1. Pt3Ag2Au4 (P-3m1): r2SCAN+rVV10 ΔHf -0.03 eV/atom